First-principles data

Bi$_{2}$ClO$_{4}$Y in P4/mmm, #123 by GGA-PBEsol => elastic constant C$_{13}$ 32.02 GPa, elastic constant C$_{33}$ 90.78 GPa, elastic constant C$_{44}$ 22.49 GPa, Voigt-Reuss-Hill Poisson ratio ν$_{VRH}$ 0.280, v$_{L}$ (polycrystal) 4.114 km s⁻¹, transverse elastic wave velocity in the polycrystal 2.272 km s⁻¹